Simulation summary

xenon [P63/mmc, #194] by LDA (remark: doubtful: it includes the strain energy of another functional's geometry) -> E − E_fcc -2.14 meV per atom
krypton [P63/mmc, #194] by PET-MAD-S 1.6+D3(BJ) (machine-learned potential) -> E − E_fcc -0.34 meV per atom
hcp Ru [P63/mmc] by LDA (remark: doubtful: it includes the strain energy of another functional's geometry) -> E − E_fcc -117.3 meV per atom
Rn [Fm-3m, #225], started as R-3m by r²SCAN+D3(BJ) -> E − E_fcc 0.00 meV per atom, Poisson's ratio (Hill) 0.250
bcc copper by GFN1-xTB (tight binding) -> E − E_fcc 16.67 meV per atom